Formula, Space group, Case, Method, Calculated band gap [eV]
Nb₂Sr₃O₈, "C2/m, #12", spin-unpolarized, r2SCANh, 5.75